* CdSiSb₂ (I4̄2d), (100) surface: r2SCAN+rVV10 surface energy 0.7 J/m²
* LaPd₅ (P6/mmm), (112̄2) surface: r²SCAN surface energy 1.5 J/m²